MgCdGe2O6 [R3] / SCAN (remark: doubtful: it includes the strain energy of another functional's geometry) / mixing energy relative to CdGeO₃ and MgGeO₃ in the R3̄ structure: 17.44 meV per atom